COH adsorbed on Al/Co-terminated CoAl(110) by rev-vdW-DF2 -> smallest bond length between C of the adsorbate and Co of the surface 1.82 angstrom, smallest bond length between C of the adsorbate and Al of the surface 2.43 angstrom, C-O bond length of the adsorbed species 1.33 angstrom, O-H bond length of the adsorbed species 0.98 angstrom
CNC(CH2)NC(ads) on Co(0001) by rev-vdW-DF2 -> smallest bond length between C of the adsorbate and Co of the surface 1.88 angstrom, maximum C–N bond distance in the adsorbate 1.40 angstrom, intramolecular C–C bond length of the adsorbed species 1.36 angstrom, C-H bond length of the adsorbed species 1.09 angstrom